DFT results

formula, case, functional, remark, result
H/Ge(111) at a coverage of one H on every top-layer Ge atom, "etch step (*Ge)SiHCl2 + H2O(g) → *GeH + SiHCl2(OH)(g) (H2O breaking the last Si-Ge back bond), 1.25 nm² cell", r2SCAN+rVV10, "its k-points omit Γ, so the gap may be too wide", "E_HOMO (slab, before reaction, vs. vacuum) -4.91 eV; E_LUMO − E_vac of the slab before reaction -3.42 eV; E_HOMO of the reacted slab (E_vac = 0, any gas product removed) -4.69 eV"
hydroxylated α-Al2O3(0001) surface bearing 15.3 bridging OH per nm², "reaction O-H* + O-Ta(NMe2)4* → (O)2Ta(NMe2)3* + HNMe2 (later ligand exchange; following O-H* + Ta(NMe2)5 → O-Ta(NMe2)4* + HNMe2; the grafted Ta is bonded to one O of the surface), 1.37 nm² cell", r2SCAN+rVV10, -, pre-reaction HOMO level of the slab relative to E_vac -4.37 eV; vacuum-referenced LUMO level of the slab prior to the reaction -1.15 eV; out-of-plane dipole moment change per cell from the starting surface to the transition state (outward positive) 0.23 e Å
"4H-SiC(000-1), with one H on each top C atom", "etch step (*Si)3CH + H2O(g) → (*Si)2CH2 + *Si(OH) (H2O breaking the C-Si back bond), 0.98 nm² cell", r2SCAN+rVV10, on the hexagonally stacked one of this polytype's two terraces, "E_HOMO (slab, before reaction, vs. vacuum) -4.09 eV; E_LUMO − E_vac of the slab before reaction -1.16 eV"
α-cristobalite SiO2(101) with 4.9 single silanols per nm², "reaction O-SiH3* + AcOH → O-SiH2(OAc)* + H2 (co-reactant's ligand exchange; following O-H* + SiH3(NiPr2) → O-SiH3* + HNiPr2; the grafted Si is bonded to one O of the surface), 1.63 nm² cell", r2SCAN+rVV10, -, pre-reaction HOMO level of the slab relative to E_vac -8.12 eV; vacuum-referenced LUMO level of the slab prior to the reaction -1.52 eV; out-of-plane dipole moment change per cell from the starting surface to the transition state (outward positive) 0.10 e Å
otherwise H-terminated Si(110), "reaction GeCl3* + H* → GeCl2* + HCl(g) (elimination from an adsorbed fragment; the group's Cl leaves with the other site's H) at two bonded surface atoms (Si-GeCl3 and Si-H), 1.25 nm² cell", r2SCAN+rVV10, "its k-points omit Γ, so the gap may be too wide", pre-reaction HOMO level of the slab relative to E_vac -5.99 eV; vacuum-referenced LUMO level of the slab prior to the reaction -3.93 eV; post-reaction HOMO level of the slab relative to E_vac (any gaseous by-product removed) -5.83 eV; vacuum-aligned lowest empty level of the slab after reaction and purge of any gaseous product -4.05 eV
"aminated monoclinic HfO2(001), with 3.8 bridging NH2 and 3.8 bridging OH per nm²", "reaction N-H* + AlMe3 → N-AlMe2* + CH4 (first ligand exchange), 1.06 nm² cell", r2SCAN+rVV10, -, post-reaction HOMO level of the slab relative to E_vac (any gaseous by-product removed) -6.03 eV; vacuum-aligned lowest empty level of the slab after reaction and purge of any gaseous product -2.38 eV; change in outward dipole moment per cell from the pre-reaction to the post-reaction surface (any gaseous product removed) -0.33 e Å
"β-Si3N4(10-10) (NH2: 4.5 nm⁻², NH: 4.5 nm⁻²)", "etch step (*N)2Si(OH)2 + H2O(g) + H2O(g) → (*N)Si(OH)3 + *NH + H2O(g) (H2O breaking the Si-N back bond, with a second H2O as the proton's relay; once the site has reacted with 1 H2O), 1.32 nm² cell", r2SCAN+rVV10, -, "E_HOMO (slab, before reaction, vs. vacuum) -5.21 eV; E_LUMO − E_vac of the slab before reaction -0.91 eV; change in surface-normal dipole per cell at the TS vs. the pre-reaction surface (outward positive) 0.04 e Å"
bare bixbyite In2O3(111) slab, "etch step CH2F2(g) → CH2F (on 1 O) + F (on 2 In) (CH2F2 breaking its C-F bond), 1.78 nm² cell", r2SCAN+rVV10, -, "E_HOMO (slab, before reaction, vs. vacuum) -6.52 eV; E_LUMO − E_vac of the slab before reaction -5.13 eV; change in surface-normal dipole per cell at the TS vs. the pre-reaction surface (outward positive) 0.35 e Å"
"Si0.5Ge0.5(100)-(2×1), with one H on each dimer atom", "etch step (*Si)Ge(OH)3 + H2O(g) → *SiH + Ge(OH)4(g) (H2O breaking the last Ge-Si back bond; once the site has reacted with 2 H2O), at the Ge that starts bonded to O at 1.78, O at 1.79, O at 1.80 and Si at 2.39 Å, whose 2.39 Å bond breaks, 1.22 nm² cell", r2SCAN+rVV10, "its k-points omit Γ, so the gap may be too wide; one random arrangement of the alloy", "E_HOMO (slab, before reaction, vs. vacuum) -5.02 eV; E_LUMO − E_vac of the slab before reaction -3.20 eV"
"amorphous Si2N2O surface bearing 1.7 NH2 groups, 3.4 OH groups and 3.4 NH groups per square nanometer", "etch step (*N)(*O)2SiF + HF(g) + NH3(g) → (*N)(*O)SiF2 + *OH + NH3(g) (HF breaking the Si-O back bond, with NH3 as the proton's relay), at the Si that starts bonded to F at 1.59, O at 1.62, O at 1.62 and N at 1.70 Å, whose 1.62 Å bond breaks, 1.18 nm² cell", r2SCAN+rVV10, "one patch of a glass that a learned potential made; one site of one small amorphous model; the surface is metastable, as it has a lower form", "E_HOMO (slab, before reaction, vs. vacuum) -6.01 eV; E_LUMO − E_vac of the slab before reaction -1.52 eV"